Computed values

compound	space group	system	expt.	method	result
B2AsSb	P-4m2	-	-	PET-OMat-S (machine-learned potential)	mean phonon thermal conductivity κph at a temperature of 300 K 252.8 W m-1 K-1; in-plane (⊥ c) lattice thermal conductivity at 300 K 289.2 W m-1 K-1; κL,c(300 K) 179.9 W m-1 K-1; average lattice thermal conductivity of the isotopically pure crystal at 300 K 322.7 W m-1 K-1
rhombohedral perovskite potassium niobate	-	-	KNbO3 (orthorhombic, Amm2): thermal conductivity = 4 W/(m K)	PET-OMAD-S (machine-learned potential)	mean phonon thermal conductivity κph at a temperature of 300 K 8.723 W m-1 K-1; in-plane (⊥ c) lattice thermal conductivity at 300 K 8.727 W m-1 K-1; κL,c(300 K) 8.714 W m-1 K-1; average lattice thermal conductivity of the isotopically pure crystal at 300 K 8.770 W m-1 K-1
zinc-blende GaAs	F-43m	-	thermal conductivity = 44 W/(m K) (zincblende, 298 K)	PET-OMAD-S+D3(BJ) (machine-learned potential)	mean phonon thermal conductivity κph at a temperature of 300 K 34.59 W m-1 K-1; average lattice thermal conductivity of the isotopically pure crystal at 300 K 35.28 W m-1 K-1
MgAl2O4 spinel	Fd-3m	-2% uniaxial strain along [001]	unstrained MgAl2O4 (Fd-3m): thermal conductivity = 15 W/(m K) (ceramic); unstrained MgAl2O4 (spinel, Fd-3m): thermal conductivity = 15.1 W/(m K) (ceramic)	PET-OMAD-S (machine-learned potential)	mean phonon thermal conductivity κph at a temperature of 300 K 30.60 W m-1 K-1; in-plane (⊥ c) lattice thermal conductivity at 300 K 30.29 W m-1 K-1; κL,c(300 K) 31.21 W m-1 K-1; average lattice thermal conductivity of the isotopically pure crystal at 300 K 30.96 W m-1 K-1